[PET-OMat-S (machine-learned potential)] trigonal PbHgSeTe (P3m1), cell parameters taken from CdHgSeTe (remark: doubtful: a control may not isolate what it is meant to, or may not be quite as described; without LO-TO splitting): top optical phonon = 161 cm-1
[r²SCAN] monoclinic Cd3N2 (C2/m), cell parameters taken from Ca3N2 (remark: without LO-TO splitting): top optical phonon = 494 cm-1